Computed values

Q: What does r2SCAN+U give for MgV4O10 (P-1)?
A: The theoretical Eg (direct) is 1.36 eV.